RPBE//r²SCAN+rVV10 predicts that a neutral S atom on Si's site in clean Si(001)-2x1 surface whose first and second atomic layers are Ge (2.36 nm² surface cell) (remark: r2SCAN+rVV10 missed its lab check; may include the trapping of the dopant's carrier) has a ΔE_seg (L9 → L3, trough site between dimer rows), <0 favourable of -0.66 eV, an E(layer 3, under a dimer row) − E(layer 9) of -1.40 eV and an energy of the atom in the fourth layer between the dimer rows relative to the ninth layer of -0.22 eV.